First-principles data

HSE06 run on aluminium nitride (AlN), Ti-on-Al substitution neighboring a Hf-on-Al substitution (Ti_Al–Hf_Al), charge -1, spin 3/2, about C1 symmetry, nucleus: Al with 4 N at 1.85 to 1.92 Å, 2.93 Å from the atom with the most spin (remark: the ground state is unsure; the isotropic part lacks core polarization) finished: a_iso(²⁷Al) = 0.82 MHz, ²⁷Al dipolar hyperfine coupling b (A∥ = a_iso + 2b) = 2.31 MHz